* SrCaH4 (strontium calcium hydride) in Pmn2_1, (100) surface, 3.7-Å-thick slab: PET-OMat-S+D3(BJ) (machine-learned potential) surface energy 0.69 J/m2